Within GGA-PBEsol, WGeSi (P4/nmm) is found to have an electronic density of states near the Fermi level (within about 0.4 eV) of 0.204 states/eV per atom.
Within GGA-PBEsol, Pb substituting for Hf in Hf2Zr2C3N (R-3m) (1 in 8) is found to have an electronic density of states near the Fermi level (within about 0.4 eV) of 0.205 states/eV per atom.